When Cu2HgGeTe2S2 (Fmm2) is calculated with HSE06 with spin–orbit coupling, the undoped conductivity over relaxation time (c, 300 K) is 0.00027 ×10¹⁸ per Ω m s, the undoped conductivity over relaxation time (c, 600 K) is 0.043 ×10¹⁸ per Ω m s and the undoped conductivity over relaxation time (c, 900 K) is 0.34 ×10¹⁸ per Ω m s.
When the 193Ir Mössbauer resonance in La6RuIrPt2 (R3) is calculated with r2SCAN, the quadrupole splitting (Ir) is -0.65 mm/s, the field gradient Vzz (Ir) is -4.24 ×10²¹ V/m² and the field gradient's asymmetry (Ir) is 0.00.
We ran r2SCAN+U on the random-alloy phase of CaV0.125Zr0.875O3 (Pnma) and found that its net spin moment is 0.00 μB/atom.
We ran r2SCAN on Ba2SmReO6 (Fm-3m) (remark: With all its spins parallel, the crystal lies 18 meV per spin above this order in r2SCAN, which is far more than in the model. So its spins don't follow the model, and none of these values can be relied on) and found that its Curie Weiss temperature without 4f moments is 27 K.
When Ba7SrAu3 (Cm) is calculated with r2SCAN+rVV10, the field gradient Vzz (Sr) is 0.33 ×10²¹ V/m², the field gradient's asymmetry (Sr) is 0.56, the quadrupole coupling size (Sr) is 2.40 MHz and the highest NQR line (Sr) is 0.389 MHz.
When Cs3Fe2Cl9 (P-3m1) is calculated with r2SCAN with spin–orbit coupling, the orbital moments (spins along c, Fe) is 0.033 μB and the orbital moments (spins along a, Fe) is 0.031 μB.
When Ga2MoO6 (P4_2/mnm) is calculated with HSE06 with spin–orbit coupling, the undoped conductivity over relaxation time (a, 900 K) is 1.6e-05 ×10¹⁸ per Ω m s and the undoped conductivity over relaxation time (c, 900 K) is 3.7e-05 ×10¹⁸ per Ω m s.
We ran GW (G₀W₀@r2SCAN) on AgCu2PS4 (I-42m) and found that its calculated least direct gap is 2.45 eV, its calculated band gap with spin-orbit coupling is 2.43 eV and its calculated least direct gap with spin-orbit coupling is 2.43 eV.
When FeIr5 (Cmmm) is calculated with r2SCAN, the field gradient's asymmetry (Fe) is 0.63.
We ran r2SCAN on Hf3V2Al6 (Pmmn) and found that its energy above hull is 69 meV/atom.
We ran r2SCAN+rVV10 on Pd2Ge (10-10) (P-62m) on an AlF3 (01-12) (R-3c) substrate and found that its shortest distance across is 2.38 Å and its interface dipole is -0.11 eV.
When a titanium vacancy in In2Ti2O7 (C2/m) is calculated with r2SCAN with HSE06 band edges (remark: further charges may be stable), the unpaired electrons (charge +4) is 2.
We ran r2SCAN on the 193Ir Mössbauer resonance in CaIr2Zn3 (P6/mmm) and found that its quadrupole splitting (Ir) is -3.17 mm/s, its field gradient Vzz (Ir) is -19.1 ×10²¹ V/m² and its field gradient's asymmetry (Ir) is 0.68.
We ran r2SCAN with spin–orbit coupling on La2TiPd3As4 (P-4m2) and found that its orbital moments (spins along c, La) is -0.007 μB, its orbital moments (spins along a, La) is -0.007 μB and its orbital moments (spins along a, Ti) is -0.033 μB.
We ran r2SCAN with HSE06 band edges on a boron interstitial defect in rutile TiO2 (P4_2/mnm) (in the growth that favours it most) (remark: further charges may be stable) and found that its formation energy with Fermi level at valence band top (charge +3) is -8.85 eV and its formation energy with Fermi level at valence band top (charge +2) is -5.58 eV.
When holes in B (Pnnm) is calculated with HSE06 with spin–orbit coupling, the Seebeck coefficient at 900 K (doping 1e+18 per cm³) is 731 μV/K, the Seebeck coefficient at 900 K (doping 1e+19 per cm³) is 533 μV/K, the Seebeck coefficient at 900 K (doping 1e+20 per cm³) is 338 μV/K and the Seebeck coefficient at 900 K (doping 1e+21 per cm³) is 163 μV/K.
When HfPd2Pt (I4/mmm) is calculated with r2SCAN, the field gradient Vzz (Hf) is -2.50 ×10²¹ V/m², the quadrupole coupling size (Hf) is 204 MHz and the highest NQR line (Hf) is 43.6 MHz.
We ran r2SCAN on the 197Au Mössbauer resonance in Sr3Au6Ge2Si (P-3m1) and found that its quadrupole splitting (Au) is -3.72 mm/s, its field gradient Vzz (Au) is -35.1 ×10²¹ V/m² and its field gradient's asymmetry (Au) is 0.03.
We ran r2SCAN on Ba3Ag2 (R-3) and found that its nearest neighbours (Ag–Ag) is 3.00 Å and its nearest neighbours (Ba–Ag) is 3.42 Å.
When monolayer PtTeSe stacked on monolayer PdSe2 is calculated with r2SCAN+rVV10, the interface dipole is 0.127 eV.
When Ti4NbCo5 (P4/mmm) is calculated with r2SCAN with spin–orbit coupling, the magnetic anisotropy constant is -0.047 MJ/m³ and the magnetic anisotropy energy is -0.0079 meV per magnetic atom.
When conduction electrons in TeSe2 (R-3m) is calculated with HSE06 with spin–orbit coupling, the highest power factor over relaxation time (300 K) is 3.4 ×10¹⁰ W/(m K² s) and the highest power factor over relaxation time (600 K) is 15 ×10¹⁰ W/(m K² s).
We ran HSE06 on a selenium vacancy in Cd5TeSe4 (P3m1) (site 1a at 0 0 0.12) (remark: further charges may be stable) and found that its transition level above valence band (+2/0) is 0.35 eV and its transition level below conduction band (+2/0) is 0.51 eV.
When CaMnRuO6 (P312) is calculated with r2SCAN+U, the rms displacement at 298 K (O, c) is 0.093 Å and the rms displacement at 298 K (O, perpendicular to c) is 0.088 Å.
When Na (Im-3m) is measured, the shear modulus is 2.53 GPa, the Young's modulus is 6.8 GPa (bcc), the Poisson's ratio is 0.315, the C11 is 7.32 GPa (single crystal, 298 K) and the C12 is 6.33 GPa (bcc). When body-centered cubic Na is calculated with vdW-DF-cx, the isotropic shear modulus is 2.64 GPa, the isotropic Young's modulus is 7.04 GPa, the isotropic Poisson's ratio is 0.332, the elastic constant C11 is 7.9 GPa, the elastic constant C12 is 6.5 GPa and the elastic constant C13 is 6.5 GPa.
When CaMnSi (P4/nmm) is calculated with r2SCAN, the Curie Weiss temperature is -1880 K.
When the 193Ir Mössbauer resonance in IrPt2Ga8 (C2/m) is calculated with r2SCAN, the quadrupole splitting (Ir) is 2.92 mm/s, the field gradient Vzz (Ir) is 18.4 ×10²¹ V/m² and the field gradient's asymmetry (Ir) is 0.41.
We ran r2SCAN on Sr2CaMg (Imm2) and found that its plasma frequency is 2.84 eV, its rms Fermi velocity is 3.36 ×10⁵ m/s, its resistivity times mean free path is 23.4 ×10⁻¹⁶ Ω m², its lowest plasma frequency is 2.38 eV, its highest plasma frequency is 3.21 eV and its resistivity times mean free path along best axis is 18.4 ×10⁻¹⁶ Ω m².
When AgSbTe2 (P4/mmm) is calculated with r2SCAN+rVV10, the lowest plasmon is 6.04 eV.
When CsSnPS4 (Pnma) is calculated with r2SCAN with spin–orbit coupling, the undoped Seebeck coefficient (900 K) is -107 μV/K.
We ran r2SCAN on Y2Sc2BiP (I4mm) and found that its Curie Weiss temperature is 277 K and its fastest magnon speed is 44 km/s.
We ran r2SCAN on Pd2AuO4 (I41/a) and found that its field gradient Vzz (Au) is 2.86 ×10²¹ V/m², its field gradient's asymmetry (Au) is 0.00, its quadrupole coupling size (Au) is 37.8 MHz and its highest NQR line (Au) is 18.9 MHz.